Formula & Symmetry & Method & Lattice parameter a [angstrom] & Cell length c [angstrom] \\
\hline
LaScP & I4/mmm, #139 & DFT (r2SCAN) & 4.239 & 15.82 \\